Simulation summary

formula	space group	theory	remark	calculated electronic band gap [eV]
Pb2HgF6	Cmce	HSE06	-	4.10
BaCuO2	Pnma	HSE06	-	3.08
TiPt₂SiS₆	Cmc2₁, #36	r2SCAN+rVV10	-	0.78
Cs2TiS3	Cmcm	HSE06	-	2.19
Y₂Ca₃Sb₄	P-1, #2	r2SCAN	without spin-orbit coupling	0.14
NbPSe	Immm, #71	r2SCAN+rVV10	-	0.00
Ga₄Fe₄MnCd₃S₁₆	P1, #1	HSE06	-	2.34
Ir₂TiBa₄O₁₂	R-3m, #166	r2SCAN	-	1.05
MoFe₁₂Bi₁₁CsO₃₈	Imm2, #44	HSE06	-	2.50
FeRuTcO6	C2	r2SCAN+U	-	0.16
SnInCuGeAs₄	Pc, #7	HSE06 with spin-orbit coupling	-	0.19
InVO4	P21/m	DD-RSH-CAM with spin-orbit coupling	-	3.67